crystal	space group	system	method	longest distance from Sr to its first shell of neighbours [Å]	change in volume [%]
BaSr₃Cd₄Bi₄S₂	#38	at 6 GPa	r²SCAN	2.824	-10.97